Task: estimate the r2SCAN meta-GGA result for SmEr3S6 (space group P21/m) (at 300 K).
Answer: median heat-carrier MFP 37 nm, median group velocity v_g of the heat carriers 2.2 km s⁻¹ and κ-weighted median phonon relaxation time 17 ps

Task: estimate the r2SCAN meta-GGA result for zinc scandium rhodium oxide (ZnScRhO4) (space group Imma) (temperature: 600 K).
Answer: wavenumber below which vibrational modes carry 50% of the heat current 68 cm-1 and wavenumber below which vibrational modes carry 90% of the heat current 210 cm-1